[a calculation of effective masses (r2SCAN on HSE06's structure, without spin-orbit coupling)] orthorhombic Ba2SiO4 [Pnma]: electron density-of-states effective mass = 0.77 m₀, hole density-of-states effective mass = 9.18 m₀, mean hole effective mass m_h* = 3.89 m₀, minimum energy separation to the next conduction band for states near the CBM = 0.16 eV, minimum directional electron effective mass = 0.63 m₀, heaviest principal electron mass = 1.08 m₀
[r²SCAN] HfSnTe4 [Cmc21]: electron density-of-states effective mass = 0.94 m₀, hole density-of-states effective mass = 0.62 m₀, average effective mass of holes with the r²SCAN functional = 0.39 m₀, minimum energy separation to the next conduction band for states near the CBM = 0.00 eV, minimum directional electron effective mass = 0.34 m₀, heaviest principal electron mass = 0.59 m₀
[r2SCAN+rVV10] CdMgO2 [R-3m]: electron density-of-states effective mass = 0.26 m₀, hole density-of-states effective mass = 10.62 m₀, minimum energy separation to the next conduction band for states near the CBM = 4.68 eV, minimum directional electron effective mass = 0.24 m₀, heaviest principal electron mass = 0.27 m₀, energy of the lowest opposite-spin conduction state above the conduction band minimum = 0.00 eV
[r2SCAN+rVV10] S2Se2TaTl3 [Fmm2]: electron density-of-states effective mass = 4.29 m₀, hole density-of-states effective mass = 0.78 m₀, minimum energy separation to the next conduction band for states near the CBM = 0.03 eV, minimum directional electron effective mass = 0.49 m₀, heaviest principal electron mass = 3.05 m₀, energy of the lowest opposite-spin conduction state above the conduction band minimum = 0.00 eV
[r2SCAN+rVV10] As3Be2PSn2 [C2]: electron density-of-states effective mass = 0.69 m₀, hole density-of-states effective mass = 0.71 m₀, minimum energy separation to the next conduction band for states near the CBM = 0.05 eV, minimum directional electron effective mass = 0.24 m₀, heaviest principal electron mass = 1.62 m₀, energy of the lowest opposite-spin conduction state above the conduction band minimum = 0.00 eV
[r²SCAN] chalcopyrite CuBSe2 [I-42d]: electron density-of-states effective mass = 0.46 m₀, hole density-of-states effective mass = 0.56 m₀, minimum energy separation to the next conduction band for states near the CBM = 0.57 eV, minimum directional electron effective mass = 0.37 m₀, heaviest principal electron mass = 0.74 m₀, energy of the lowest opposite-spin conduction state above the conduction band minimum = 0.00 eV
[r2SCAN+rVV10] GaAlTeO6 [P42nm]: electron density-of-states effective mass = 0.35 m₀, hole density-of-states effective mass = 1.40 m₀, minimum energy separation to the next conduction band for states near the CBM = 1.37 eV, minimum directional electron effective mass = 0.33 m₀, heaviest principal electron mass = 0.38 m₀, energy of the lowest opposite-spin conduction state above the conduction band minimum = 0.00 eV
[r²SCAN] MgMoN2 [P6_3/mmc]: electron density-of-states effective mass = 3.57 m₀, hole density-of-states effective mass = 0.49 m₀, minimum energy separation to the next conduction band for states near the CBM = 0.00 eV, minimum directional electron effective mass = 0.43 m₀, energy of the lowest opposite-spin conduction state above the conduction band minimum = 0.00 eV, energy of the next band above the CBM at the same k-point, relative to the CBM = 0.00 eV
[r²SCAN] B2S4Sr [P2_1/c]: electron density-of-states effective mass = 1.87 m₀, hole density-of-states effective mass = 2.43 m₀, minimum energy separation to the next conduction band for states near the CBM = 0.00 eV, minimum directional electron effective mass = 1.36 m₀, heaviest principal electron mass = 2.27 m₀, energy of the lowest opposite-spin conduction state above the conduction band minimum = 0.00 eV
[r2SCAN, without spin-orbit coupling, at 300 K] CdCu4S8Si2Zn [P-42m]: electron density-of-states effective mass = 0.24 m₀, hole density-of-states effective mass = 2.03 m₀
[r2SCAN+rVV10] CaZrSi2O7 [C2]: electron density-of-states effective mass = 3.90 m₀, hole density-of-states effective mass = 4.97 m₀, minimum energy separation to the next conduction band for states near the CBM = 0.18 eV, minimum directional electron effective mass = 2.30 m₀, heaviest principal electron mass = 4.75 m₀, energy of the lowest opposite-spin conduction state above the conduction band minimum = 0.00 eV
[r2SCAN+rVV10] Gd2O7Zr2 pyrochlore: electron density-of-states effective mass = 0.78 m₀, hole density-of-states effective mass = 1.78 m₀, minimum energy separation to the next conduction band for states near the CBM = 0.99 eV, minimum directional electron effective mass = 0.81 m₀, heaviest principal electron mass = 0.81 m₀, energy of the lowest opposite-spin conduction state above the conduction band minimum = 0.00 eV